First-principles data

theta-Al$_{2}$O$_{3}$, complex formed by a Si-for-Al substitution and a Si-for-Al substitution (Si$_{\mathrm{Al}}$–Si$_{\mathrm{Al}}$), lowest-energy configuration for each charge state
functional: hybrid DFT (HSE06)
remark: the pair may not be bound; its two charges lie on unlike sites or axes; not checked against measurements
ε(+2/0) − E$_{VBM}$ at ΔV/V = -1.5% (hydrostatic): 5.295 eV
ε(+2/0) − E$_{VBM}$ at ΔV/V = +1.5% (hydrostatic): 5.275 eV
(+2/0) charge transition level above the VBM at -2% biaxial strain in the (001) plane: 5.227 eV
(+2/0) charge transition level above the VBM at +2% biaxial strain in the (001) plane: 5.343 eV
thermodynamic transition level ε(+2/0) relative to the valence band maximum, uniaxial stress along [100] giving -1% strain: 5.317 eV
thermodynamic transition level ε(+2/0) relative to the valence band maximum, uniaxial stress along [100] giving +1% strain: 5.253 eV

wurtzite GaN (P63mc), Ca on Ga's site next to Mn on Ga's site, in its lowest form at each charge
functional: hybrid DFT (HSE06)
remark: not checked against measurements
ε(0/-1) − E$_{VBM}$ at ΔV/V = -1.5% (hydrostatic): 1.432 eV
ε(0/-1) − E$_{VBM}$ at ΔV/V = +1.5% (hydrostatic): 1.341 eV
(0/-1) charge transition level above the VBM at -2% biaxial strain in the (001) plane: 1.388 eV
(0/-1) charge transition level above the VBM at +2% biaxial strain in the (001) plane: 1.180 eV
CTL (0/-1) from the valence band edge at -1% strain, [100] uniaxial loading, most favourable orientation: 1.371 eV
CTL (0/-1) from the valence band edge at +1% strain, [100] uniaxial loading, most favourable orientation: 1.361 eV

B1 MgO, complex formed by a Li-for-Mg substitution and a Na-for-Mg substitution (Li$_{\mathrm{Mg}}$–Na$_{\mathrm{Mg}}$), lowest-energy configuration for each charge state
functional: hybrid DFT (HSE06)
remark: the pair may not be bound; the supercell may bias an open shell's anisotropy; not checked against measurements
ε(-1/-2) − E$_{VBM}$ at ΔV/V = -1.5% (hydrostatic): 1.044 eV
ε(-1/-2) − E$_{VBM}$ at ΔV/V = +1.5% (hydrostatic): 1.003 eV
charge transition level ε(-1/-2) relative to the VBM at -2% biaxial strain in the (001) plane, most favorable defect orientation: 1.007 eV
charge transition level ε(-1/-2) relative to the VBM at +2% biaxial strain in the (001) plane, most favorable defect orientation: 0.963 eV
CTL (-1/-2) from the valence band edge at -1% strain, [110] uniaxial loading, most favourable orientation: 1.026 eV
CTL (-1/-2) from the valence band edge at +1% strain, [110] uniaxial loading, most favourable orientation: 0.984 eV

Cu2O (Pn-3m), Zn on Cu's site next to Zn on Cu's site, in its lowest form at each charge
functional: hybrid DFT (HSE06)
remark: the supercell may bias an open shell's anisotropy; not checked against measurements
ε(+1/0) − E$_{VBM}$ at ΔV/V = -1.5% (hydrostatic): 0.794 eV
ε(+1/0) − E$_{VBM}$ at ΔV/V = +1.5% (hydrostatic): 0.802 eV
charge transition level ε(+1/0) relative to the VBM at -2% biaxial strain in the (001) plane, most favorable defect orientation: 0.748 eV
charge transition level ε(+1/0) relative to the VBM at +2% biaxial strain in the (001) plane, most favorable defect orientation: 0.695 eV
CTL (+1/0) from the valence band edge at -1% strain, [110] uniaxial loading, most favourable orientation: 0.776 eV
CTL (+1/0) from the valence band edge at +1% strain, [110] uniaxial loading, most favourable orientation: 0.770 eV

2H-AlN, complex formed by a Ge-for-Al substitution and a Hf-for-Al substitution (Ge$_{\mathrm{Al}}$–Hf$_{\mathrm{Al}}$), lowest-energy configuration for each charge state
functional: hybrid DFT (HSE06)
remark: not checked against measurements
ε(0/-1) − E$_{VBM}$ at ΔV/V = -1.5% (hydrostatic): 4.738 eV
ε(0/-1) − E$_{VBM}$ at ΔV/V = +1.5% (hydrostatic): 4.698 eV
(0/-1) charge transition level above the VBM at -2% biaxial strain in the (001) plane: 4.974 eV
(0/-1) charge transition level above the VBM at +2% biaxial strain in the (001) plane: 4.444 eV
CTL (0/-1) from the valence band edge at -1% strain, [100] uniaxial loading, most favourable orientation: 4.775 eV
CTL (0/-1) from the valence band edge at +1% strain, [100] uniaxial loading, most favourable orientation: 4.680 eV

diamond-cubic Ge (Fd-3m), interstitial vanadium (V, which isn't a vacancy), in its lowest form at each charge
functional: hybrid DFT (HSE06)
remark: a doubtful electronic state
ε(+2/+1) − E$_{VBM}$ at ΔV/V = -1.5% (hydrostatic): 0.322 eV
ε(+2/+1) − E$_{VBM}$ at ΔV/V = +1.5% (hydrostatic): 0.346 eV
charge transition level ε(+2/+1) relative to the VBM at -2% biaxial strain in the (001) plane, most favorable defect orientation: 0.173 eV
charge transition level ε(+2/+1) relative to the VBM at +2% biaxial strain in the (001) plane, most favorable defect orientation: 0.148 eV
CTL (+2/+1) from the valence band edge at -1% strain, [110] uniaxial loading, most favourable orientation: 0.255 eV
CTL (+2/+1) from the valence band edge at +1% strain, [110] uniaxial loading, most favourable orientation: 0.289 eV

C (Fd-3m, No. 227), complex formed by a substitutional S impurity and a substitutional S impurity (S$_{\mathrm{C}}$–S$_{\mathrm{C}}$), lowest-energy configuration for each charge state
functional: hybrid DFT (HSE06)
ε(+1/0) − E$_{VBM}$ at ΔV/V = -1.5% (hydrostatic): 3.223 eV
ε(+1/0) − E$_{VBM}$ at ΔV/V = +1.5% (hydrostatic): 3.210 eV
charge transition level ε(+1/0) relative to the VBM at -2% biaxial strain in the (001) plane, most favorable defect orientation: 3.242 eV
charge transition level ε(+1/0) relative to the VBM at +2% biaxial strain in the (001) plane, most favorable defect orientation: 3.263 eV
CTL (+1/0) from the valence band edge at -1% strain, [110] uniaxial loading, most favourable orientation: 3.134 eV
CTL (+1/0) from the valence band edge at +1% strain, [110] uniaxial loading, most favourable orientation: 3.279 eV

zinc-blende GaP (F-43m, No. 216), Ir-for-Ga substitution (Ir$_{\mathrm{Ga}}$), lowest-energy configuration for each charge state
functional: hybrid DFT (HSE06)
remark: the spin is unsure; not checked against measurements
ε(+1/0) − E$_{VBM}$ at ΔV/V = -1.5% (hydrostatic): 0.632 eV
ε(+1/0) − E$_{VBM}$ at ΔV/V = +1.5% (hydrostatic): 0.671 eV
charge transition level ε(+1/0) relative to the VBM at -2% biaxial strain in the (001) plane, most favorable defect orientation: 0.502 eV
charge transition level ε(+1/0) relative to the VBM at +2% biaxial strain in the (001) plane, most favorable defect orientation: 0.464 eV
CTL (+1/0) from the valence band edge at -1% strain, [110] uniaxial loading, most favourable orientation: 0.570 eV
CTL (+1/0) from the valence band edge at +1% strain, [110] uniaxial loading, most favourable orientation: 0.570 eV

zinc-blende SiGe, Au-for-Si substitution (Au$_{\mathrm{Si}}$), atomically ordered alloy, global-minimum geometry for each charge state q
functional: hybrid DFT (HSE06)
remark: the spin is unsure; not checked against measurements
ε(+1/0) − E$_{VBM}$ at ΔV/V = -1.5% (hydrostatic): 0.241 eV
ε(+1/0) − E$_{VBM}$ at ΔV/V = +1.5% (hydrostatic): 0.242 eV
charge transition level ε(+1/0) relative to the VBM at -2% biaxial strain in the (001) plane, most favorable defect orientation: 0.240 eV
charge transition level ε(+1/0) relative to the VBM at +2% biaxial strain in the (001) plane, most favorable defect orientation: 0.011 eV
CTL (+1/0) from the valence band edge at +1% strain, [110] uniaxial loading, most favourable orientation: 0.161 eV

4H-SiC (P6$_{3}$mc, No. 186), complex formed by an O-for-C substitution and a S-for-C substitution (O$_{\mathrm{C}}$–S$_{\mathrm{C}}$), lowest-energy configuration for each charge state
functional: hybrid DFT (HSE06)
remark: its two charges lie on unlike sites or axes; not checked against measurements
ε(+2/+1) − E$_{VBM}$ at ΔV/V = -1.5% (hydrostatic): 2.639 eV
ε(+2/+1) − E$_{VBM}$ at ΔV/V = +1.5% (hydrostatic): 2.602 eV
(+2/+1) charge transition level above the VBM at -2% biaxial strain in the (001) plane: 2.601 eV
CTL (+2/+1) from the valence band edge at -1% strain, [100] uniaxial loading, most favourable orientation: 2.570 eV
CTL (+2/+1) from the valence band edge at +1% strain, [100] uniaxial loading, most favourable orientation: 2.582 eV

o-HfO$_{2}$ (Pca2$_{1}$, No. 29), complex formed by a Sr-for-Hf substitution and an O-site vacancy (Sr$_{\mathrm{Hf}}$–V$_{\mathrm{O}}$), lowest-energy configuration for each charge state
functional: hybrid DFT (HSE06)
remark: the supercell may bias an open shell's anisotropy; not checked against measurements
ε(-1/-2) − E$_{VBM}$ at ΔV/V = -1.5% (hydrostatic): 4.943 eV
ε(-1/-2) − E$_{VBM}$ at ΔV/V = +1.5% (hydrostatic): 4.876 eV
(-1/-2) charge transition level above the VBM at -2% biaxial strain in the (001) plane: 4.974 eV
(-1/-2) charge transition level above the VBM at +2% biaxial strain in the (001) plane: 4.833 eV
thermodynamic transition level ε(-1/-2) relative to the valence band maximum, uniaxial stress along [100] giving -1% strain: 4.894 eV
thermodynamic transition level ε(-1/-2) relative to the valence band maximum, uniaxial stress along [100] giving +1% strain: 4.919 eV

β-Ga$_{2}$O$_{3}$ (C2/m, No. 12), complex formed by a Mg-for-Ga substitution and a S-for-O substitution (Mg$_{\mathrm{Ga}}$–S$_{\mathrm{O}}$), lowest-energy configuration for each charge state
functional: hybrid DFT (HSE06)
remark: not checked against measurements
ε(+3/+1) − E$_{VBM}$ at ΔV/V = -1.5% (hydrostatic): 1.680 eV
ε(+3/+1) − E$_{VBM}$ at ΔV/V = +1.5% (hydrostatic): 1.770 eV
(+3/+1) charge transition level above the VBM at -2% biaxial strain in the (001) plane: 1.744 eV
(+3/+1) charge transition level above the VBM at +2% biaxial strain in the (001) plane: 1.609 eV
thermodynamic transition level ε(+3/+1) relative to the valence band maximum, uniaxial stress along [100] giving -1% strain: 1.729 eV
thermodynamic transition level ε(+3/+1) relative to the valence band maximum, uniaxial stress along [100] giving +1% strain: 1.717 eV